Si2As2O in Cmc21 | PBE+D3 | atomic volume 20.1 Å³/atom